Simulation summary

| formula | symmetry | functional | net magnetization [Bohr magnetons per atom] |
|---|---|---|---|
| tetragonal MnLiKS2 | I-4m2 | r2SCAN | 0.00 |